First-principles data

crystal	space group	system	functional	remark	surface energy σ [J m⁻²]
Ru2Rh3Pt4	C2/m	(100) surface, 10.9 Å film	r²SCAN	-	2.91
Mg4La2IrRh	Amm2	(010) surface, 10.4 Å film	HSE	doubtful: it includes the strain energy of another functional's geometry	0.93
Cd1 Mg2 Se3(0 1 0) slab	Cc	19.0 Å film	HSE	-	0.41
ordered Zr0.5Ti0.5Si2(1 0 0) slab	Pmma	3.6 Å film	GGA-PBEsol	-	1.82